{"formula": "Ag at the symmetric tilt GB in hcp Ru with boundary plane (10-11) and tilt axis [1-210]", "case": "on Ru sites, solute coverage 1.52 atoms/nm²", "xc": "LAK + Landauer transport", "remark": "the same calculation in r2SCAN missed its lab check on pure metals' clean boundaries; may not be converged", "increase in resistance-area product over the clean boundary [fΩ m²]": 0.139, "AR [fΩ m²]": 0.427, "electron reflection coefficient R (mean) [%]": 41.0, "specific Landauer conductance (per unit area) [×10¹⁵ S/m²]": 0.9602}
{"formula": "grain-boundary H in fcc Cu (Σ13 symmetric tilt, plane (320), axis [001])", "case": "at interstitial sites, 1.45 atoms nm⁻² of solute", "xc": "r2SCAN + Landauer transport", "remark": "this method missed its lab check on pure metals' clean boundaries; may not be converged", "increase in resistance-area product over the clean boundary [fΩ m²]": 0.019, "AR [fΩ m²]": 0.136, "electron reflection coefficient R (mean) [%]": 13.7, "specific Landauer conductance (per unit area) [×10¹⁵ S/m²]": 1.006}
{"formula": "S at the Σ9 (221)[1-10] symmetric tilt boundary in face-centred cubic Ir", "case": "on Ir sites, solute coverage 1.13 atoms/nm²", "xc": "LAK + Landauer transport", "remark": "the same calculation in r2SCAN missed its lab check on pure metals' clean boundaries; may not be converged", "increase in resistance-area product over the clean boundary [fΩ m²]": 0.052, "AR [fΩ m²]": 0.726, "electron reflection coefficient R (mean) [%]": 58.3, "specific Landauer conductance (per unit area) [×10¹⁵ S/m²]": 0.8025}
{"formula": "interstitial O in a bcc Mo Σ27 (1 -4 1)/(-11 -4 5) asymmetric GB with 35.4° misorientation", "case": "ML-potential energy ranking 46 of 87 (1 = lowest energy), solute loading 0.79 atoms per nm²", "xc": "LAK + Landauer transport", "remark": "the same calculation in r2SCAN missed its lab check on pure metals' clean boundaries; the solute changed the boundary's structure", "increase in resistance-area product over the clean boundary [fΩ m²]": 0.057, "AR [fΩ m²]": 1.05, "mean electron reflection probability for incidence from the (1 -4 1) grain [%]": 55.7, "mean electron reflection probability for incidence from the (-11 -4 5) grain [%]": 54.9, "specific Landauer conductance (per unit area) [×10¹⁵ S/m²]": 0.5252}